formula & case & functional & remark & result \\
\hline
Co vacancy on Si-terminated fluorite CoSi2(311) & most stable termination, unreconstructed & r²SCAN & not checked against measurements; the vibrations may not be converged with the k-points; a lower path may exist; a lower form of the defect may exist; may depend on the cell's size; this ideal face wouldn't be stable in equilibrium & Vineyard attempt frequency along [0-11] 6.3 THz \\
HCl/GaN(10-10) (3.0 molecules nm⁻² adsorbed on the clean surface) & surface unit cell of 0.99 nm² & r2SCAN+rVV10 & - & E_HOMO of the slab's top half (vs. vacuum level) -7.00 eV; CBM of the slab's upper half vs. vacuum -4.08 eV \\